Q: What does r2SCAN give for monoclinic Sn2ZnZr8 (C2/m, #12)?
A: The electric field gradient Vzz at Zn is -0.92 ×10²¹ V/m², the asymmetry parameter of the electric field gradient at Zn is 0.69, the unsigned quadrupole coupling constant (QCC) of Zn is 2.72 MHz, the highest Zn NQR frequency is 0.759 MHz, the electric field gradient Vzz at Sn is 7.50 ×10²¹ V/m² and the asymmetry parameter of the electric field gradient at Sn is 0.20.

Task: estimate the HSE06 result for trigonal ZrNaRbBr6 (P-31c, #163).
Answer: calculated direct gap Eg^dir 4.17 eV and calculated band gap with SOC 4.06 eV

Q: What does r2SCAN give for orthorhombic SnAl3Y2 (Pmm2, #25)?
A: The electric field gradient Vzz at Sn is -4.29 ×10²¹ V/m² and the asymmetry parameter of the electric field gradient at Sn is 0.16.

Q: What does r2SCAN give for tetragonal PdNaRb2F6 (I4/mmm, #139)?
A: The distance between the nearest palladium and fluorine atoms is 1.96 Å, the distance between the nearest sodium and fluorine atoms is 2.23 Å and the distance between the nearest rubidium and fluorine atoms is 2.98 Å.